First-principles data

- amorphous Si3N4, surface groups: 4.3 NH2/nm² + 4.3 NH/nm², reaction N-H* + Ru(tmm)(CO)3 → N-Ru(CO)3(tmm·H)* (Ru(tmm)(CO)3 = tricarbonyl(trimethylenemethane)ruthenium) at a full inhibitor layer of methanesulfonic acid (bound by MeSO3H + NH2* → CH3SO3* + NH3; 3.4 per nm²), less one molecule per cell,, cell footprint 1.16 nm², gas pressure set to 10 Pa: transition-state theory on optB88-vdW//r²SCAN+rVV10 (remark: not checked against measurements; its edge-sharing tetrahedra may be unusually reactive; one patch of a glass that a learned potential made; the slab has a lower form; with estimated vibrations) log10 of the rate constant of the reaction from the adsorbed state in s⁻¹ (250 °C) -5.3
- amorphous SiO2 surface with an OH density of 4.1 nm⁻², reaction O-[C4H12NSi]* + HfCp2Me2 → O-Hf(C5H5)2Me* + [C4H12NSi]Me (HfCp2Me2 = bis(cyclopentadienyl)dimethylhafnium) at a full inhibitor layer of bis(dimethylamino)dimethylsilane (bound by SiMe2(NMe2)2 + H* → SiC4H12N* + C2H7N; 2.1 per nm²), less one molecule per cell,, cell footprint 1.45 nm², gas pressure set to 10 Pa: transition-state theory on rev-vdW-DF2//r²SCAN+rVV10 (remark: not checked against measurements; a higher saddle may lie on the way; from a constrained structure, not a true saddle; one patch of a glass that a learned potential made; the reference layer relaxed to a lower form; the slab has a lower form; with estimated vibrations) log10 of the rate constant of the reaction from the adsorbed state in s⁻¹ (250 °C) -16.1
- clean W(110), reaction [C6H13S]* + HfCl4 → Cl* + [C6H13S]HfCl3 at a full inhibitor layer of hexanethiol (bound by HexSH → C6H13S* + ½ H2; 6.1 per nm²), less one molecule per cell,, cell footprint 1.48 nm², gas pressure set to 10 Pa: transition-state theory on rev-vdW-DF2//r²SCAN+rVV10 (remark: not checked against measurements; from a constrained structure, not a true saddle; the reference layer relaxed to a lower form; the top may be a constrained point on the way into the layer; with estimated vibrations) log10 of the rate constant of the reaction from the adsorbed state in s⁻¹ (250 °C) -10.4
- amorphous HfO2 with 6.7 OH per nm², reaction O-H* + Ru(EtCp)2 → O-Ru(EtCp)* + EtCpH (Ru(EtCp)2 = bis(ethylcyclopentadienyl)ruthenium) at a full inhibitor layer of butylphosphonic acid (bound by BuPO3H2 + OH* → PC4H10O3* + H2O; 3.3 per nm²), 1.19 nm² cell, gas at 10 Pa: transition-state theory on rev-vdW-DF2//r²SCAN+rVV10 (remark: not checked against measurements; one patch of a glass that a learned potential made; with estimated vibrations) log10 of the rate constant of the reaction from the adsorbed state in s⁻¹ (250 °C) -22.4